Simulation summary

formula	system	theory	remark	result
α-cristobalite SiO₂(101) surface with 4.9 single silanol groups per nm²	band of the Si-O stretch of OH bonded to Hf and Si (one mode per cell) at the reacting site after the step Hf-O-H* + GaMe3 → Hf-O-GaMe2* + CH4 (earlier: HfCl4 binds at O-H and loses Cl as HCl, then H2O replaces the grafted group's Cl with OH, releasing HCl (three times)), 1.6 nm² cell	rev-vdW-DF2	the product may have lower forms	mean bond length ⟨r⟩ of the stretching bonds 1.683 Å
otherwise H-covered Si(110)	band of the antisymmetric C-H stretch of CH3 bonded to Si (2 modes per cell) at the reacting site after the step SiH3CH3(g) → SiH3* + CH3* (at two bonded surface atoms (bare Si and bare Si)), 1.3 nm² cell	r2SCAN+rVV10	the product may have lower forms	mean bond length ⟨r⟩ of the stretching bonds 1.092 Å; Cartesian interatomic force constant along the bond 30.4 eV/Å²
bare amorphous InGaZnO₄	band of the symmetric C-H stretch of CH3 bonded to two Zn (one mode per cell) at the reacting site after the step AlMe2* → AlMe* + Me* (earlier: AlMe3 monomer dissociates at its bond to Me), 1.2 nm² cell	PBEsol	one small patch, and a learned potential made the glass; the product may have lower forms	mean bond length ⟨r⟩ of the stretching bonds 1.109 Å
β-Si3N4(0001) with 6.0 NH2 and 6.0 NH per nm²	band of the symmetric N-H stretch of hydrogen-bonded NH2 bonded to Si (one mode per cell) at the reacting site after the step N-H* + Ru(EtCp)(dmpd) → N-Ru(EtCp)* + Hdmpd (dmpd = 2,4-dimethylpentadienyl), 1.5 nm² cell	rev-vdW-DF2	the product may have lower forms	mean bond length ⟨r⟩ of the stretching bonds 1.026 Å
adsorbate-free (1̄11) face of monoclinic-phase HfO₂	band of the C-H stretch of CH3 bonded to Si (one mode per cell) at the reacting site after the step SiMe3Cl → SiMe3* + Cl*, 1.3 nm² cell	rev-vdW-DF2	the product may have lower forms	mean bond length ⟨r⟩ of the stretching bonds 1.104 Å
bare Ru(0001)	band of the symmetric C-H stretch of CH3 bonded to three Ru (one mode per cell) at the reacting site after the step AlMe2(OiPr) → AlMe(OiPr)* + Me*, 1.0 nm² cell	PBEsol	the product may have lower forms	mean bond length ⟨r⟩ of the stretching bonds 1.137 Å
amorphous Al₂O₃ with a surface OH density of 7.2 nm⁻²	band of the O-H stretch of hydrogen-bonded OH bonded to two Al (the lower in wavenumber of 2 such; one mode per cell) at the reacting site after the step O-H* + HfCl4 → O-HfCl3* + HCl, 1.1 nm² cell	r2SCAN+rVV10	one small patch, and a learned potential made the glass; other bonds also changed, which the equation doesn't show; the product may have lower forms	mean bond length ⟨r⟩ of the stretching bonds 1.006 Å; Cartesian interatomic force constant along the bond 31.0 eV/Å²; H···O hydrogen bond distance 1.69 Å